DFT results

crystal & system & theory & remark & desorption energy of the etch product [eV] \\
\hline
fluorinated monoclinic ZrO2(-111), with 18.0 F per nm² & reaction Zr(TMEDA)* + 4 F* → Zr vacancy + ZrF4(TMEDA)(g) (TMEDA = tetramethylethylenediamine) at a top Zr atom (originally bonded to 6 F; already out on the surface, 6.4 Å from its lattice site), in a rebuilt form of the surface, 1.33 nm² cell & rev-vdW-DF2//r²SCAN+rVV10 & not checked against measurements; the surface has many rebuilt forms, and lower ones may exist; the surface is metastable, as it has a lower form & 2.42 \\
α-AlF3(11-20) & reaction AlBr2* + F* → Al vacancy + AlFBr2(g) at a top Al atom (originally bonded to 5 F), 1.39 nm² cell & r²SCAN+rVV10 & not checked against measurements; a state may be metastable & 3.66 \\